{"compound": "Co4 Ir5 Ni1", "space_group": "P2/m, #10", "method": "r2SCAN meta-GGA", "cell volume per atom [Å³ per atom]": 12.8}
{"compound": "Sn3SbAs", "space_group": "R-3m", "method": "r2SCAN+rVV10", "cell volume per atom [Å³ per atom]": 26.6}
{"compound": "Hf1 In1 S5 Sb1", "space_group": "P21/m, #11", "method": "r2SCAN meta-GGA", "cell volume per atom [Å³ per atom]": 24.7}
{"compound": "Bi2 Ge2 S5", "space_group": "R-3m, #166", "method": "r2SCAN+rVV10", "cell volume per atom [Å³ per atom]": 25.2}